Simulation summary

Compound	Space group	System	Theory	Remark	Surface energy σ [J/m2]
(100) ScNiC2 surface	P4/nmm	6.7 Å film	SG4	doubtful: it includes the strain energy of another functional's geometry	2.29
(010) Ba2SrAg surface	Pnma	16.6 Å film	r²SCAN	-	0.38
(110) defect wurtzite HC2N3 surface	-	11.6 Å film	optB86b-vdW	doubtful: it includes the strain energy of another functional's geometry	0.63
(110) Mg3Sc4Cu surface	P4/mmm	6.9 Å film	MACE-MPA-0 (machine-learned potential)	-	1.02